r2SCAN+U run on Na4UMo4O16 [I41/a] finished: per-axis rms displacement of Na atoms from equilibrium at 298 K = 0.126 Å, per-axis rms displacement of U atoms from equilibrium at 298 K = 0.080 Å, per-axis rms displacement of Mo atoms from equilibrium at 298 K = 0.091 Å, per-axis rms displacement of O atoms from equilibrium at 298 K = 0.117 Å
DFT-r2SCAN run on CaZnP [C2/m] finished: per-axis rms displacement of Ca atoms from equilibrium at 298 K = 0.098 Å, per-axis rms displacement of Zn atoms from equilibrium at 298 K = 0.098 Å, per-axis rms displacement of P atoms from equilibrium at 298 K = 0.090 Å
DFT-r2SCAN run on CaCo2P2 [I4/mmm] finished: per-axis rms displacement of Ca atoms from equilibrium at 298 K = 0.075 Å, per-axis rms displacement of Co atoms from equilibrium at 298 K = 0.067 Å, per-axis rms displacement of P atoms from equilibrium at 298 K = 0.069 Å
DFT-r2SCAN run on WN2 [Fd-3m] finished: per-axis rms displacement of W atoms from equilibrium at 298 K = 0.086 Å, per-axis rms displacement of N atoms from equilibrium at 298 K = 0.142 Å
DFT-r2SCAN run on Ba(N3)2 (barium azide) [P21/m] finished: per-axis rms displacement of Ba atoms from equilibrium at 298 K = 0.114 Å, per-axis rms displacement of N atoms from equilibrium at 298 K = 0.145 Å
r2SCAN+U run on V2O3 (vanadium(III) oxide) [Iba2] finished: per-axis rms displacement of V atoms from equilibrium at 298 K = 0.059 Å, per-axis rms displacement of O atoms from equilibrium at 298 K = 0.068 Å
DFT-r2SCAN run on BiMg2O4 [Fd-3m] finished: per-axis rms displacement of Bi atoms from equilibrium at 298 K = 0.072 Å, per-axis rms displacement of Mg atoms from equilibrium at 298 K = 0.079 Å, per-axis rms displacement of O atoms from equilibrium at 298 K = 0.086 Å
DFT-r2SCAN run on ZrTi3N4 [Pm-3m] finished: per-axis rms displacement of Zr atoms from equilibrium at 298 K = 0.047 Å, per-axis rms displacement of Ti atoms from equilibrium at 298 K = 0.066 Å, per-axis rms displacement of N atoms from equilibrium at 298 K = 0.060 Å
DFT-r2SCAN run on cubic titanium carbide finished: per-axis rms displacement of Ti atoms from equilibrium at 298 K = 0.049 Å, per-axis rms displacement of C atoms from equilibrium at 298 K = 0.056 Å
r2SCAN+U run on SrCo2O4 [P21/m] finished: per-axis rms displacement of Sr atoms from equilibrium at 298 K = 0.066 Å, per-axis rms displacement of Co atoms from equilibrium at 298 K = 0.050 Å, per-axis rms displacement of O atoms from equilibrium at 298 K = 0.065 Å
DFT-r2SCAN run on NiCN2 (nickel carbodiimide) [P63/mmc] finished: per-axis rms displacement of Ni atoms from equilibrium at 298 K = 0.072 Å, per-axis rms displacement of C atoms from equilibrium at 298 K = 0.076 Å, per-axis rms displacement of N atoms from equilibrium at 298 K = 0.084 Å
r2SCAN+rVV10 run on AuIn5Te8 [C2] finished: per-axis rms displacement of Au atoms from equilibrium at 298 K = 0.191 Å, per-axis rms displacement of In atoms from equilibrium at 298 K = 0.135 Å, per-axis rms displacement of Te atoms from equilibrium at 298 K = 0.132 Å